Calculated properties

Within PBE0, a neutral tellurium antisite on the cadmium site in trigonal Cd3Zn3TeS2Se3 in P31m, No. 157 (simulation box of 36 atoms) is found to have a calculated E_gap (HOMO-LUMO) of 1.716 eV. Within rev-vdW-DF2, the (10-10) facet of trigonal intermetallic LiAuSn2 in P-3m1, No. 164 (11.3 Å thin film) is found to have a workfunction of 4.1 eV. The (001) surface of CuZnS4 in P21/c (5.9 Å film) was studied in PBE, where its workfunction equals 5.4 eV. Within PBE+D3(BJ), a two-dimensional crystal of hexagonal PbZnTe2 (lead zinc telluride) in P6_3mc, No. 186 (3 monolayers) is found to have an average nearest-neighbour interatomic distance of 2.762 Å, a vertical height h between the lowest and highest atoms of 21.99 Å and an average layer-to-layer distance of 8.390 Å. Silicon-site boron (site 3 of 9) in monoclinic ordered Ge0.1Si0.9 in Cm, No. 8 (1 in every 27 substituted) was studied in SevenNet-0 (machine-learned potential), where its substitutional energy equals 0.8 eV. Bi substituting for Te in Ga4TeSe3 in P3m1 (1 in 4) was studied in revPBE+D3(BJ) (remark: doubtful: the moment doesn't fit the electron count, so bands are partly filled on this k-mesh), where its net spin magnetisation per cell equals 0.556 μ_B and its highest spin magnetic moment among all atomic sites equals 0.096 μ_B. Within r2SCAN, the (111) surface of antifluorite Mg2Sn in Fm-3m (3.9 Å film) is found to have a specific surface energy of 0.6 J/m^2. The (110) surface of TaW in Pm-3m (9.2 Å film) was studied in r2SCAN, where its workfunction equals 4.8 eV. Tungsten-site molybdenum in delta-tungsten mononitride in P-6m2, No. 187 (dopant: Mo, 25%) was studied in PBEsol, where its a-axis lattice constant equals 2.844 Å, its cell length c equals 2.864 Å, its ⟨dNN⟩ (dopant site, 6-fold coordination) equals 2.189 Å and its relative variation of the volume per atom equals -0.411 %. Within PBE, the (111) facet of antifluorite lithium oxide (13.4 Å thin film) is found to have an EA of 1.0 eV. Within PBEsol, copper-site platinum (next to 4 Al and 4 Cu) in β1-Cu3Al (1 in every 24 substituted) (remark: doubtful: the k-mesh, or the interpolation on it, may be too coarse) is found to have a density of states within about 0.4 eV of the Fermi energy of 0.265 states/eV per atom. Within PBE, the (110) facet of zinc-blende hafnium carbide in F-43m, No. 216 (7.1 Å thin film) is found to have a VBM depth below vacuum of 3.3 eV. Molybdenum-site rhenium in trigonal ordered W0.5Mo0.5S2 in P-3m1, No. 164 (1 in every 8 substituted) was studied in optB88-vdW (remark: doubtful), where its net spin magnetisation per cell equals 0.427 μ_B and its highest spin magnetic moment among all atomic sites equals 0.136 μ_B. Within rVV10, a neutral Bi-on-Te antisite (site 6 of 7) in GeBiSb3Te7 in P3m1 (36-atom cell, from the pure elements) is found to have an E_form of 1.1 eV. Within PBEsol, the (100) facet of tetragonal ordered Ga0.8Al0.2N in I-4, No. 82 (7.1 Å thin film) is found to have a VBM depth below vacuum of 5.8 eV. Li substituting for Mg in MgZnO2 in Cm (under -2% of biaxial strain in the (10-10) plane, 11.1% Li) was studied in PBE, where its a-axis lattice constant equals 5.809 Å, its unit-cell edge length b equals 3.234 Å, its cell length c equals 5.103 Å, its ⟨dNN⟩ (dopant site, 4-fold coordination) equals 2.001 Å and its relative variation of the volume per atom equals -0.377 %.